B2GP-PLYP-D3(BJ)//ωB97X-D3(BJ) run on dissociative electron attachment to gas-phase GeH(vinyl) yielding GeH⁻ and neutral C2H3 (remark: not checked against measurements) finished: thermodynamic energy threshold E_thr at 0 K = 2.12 eV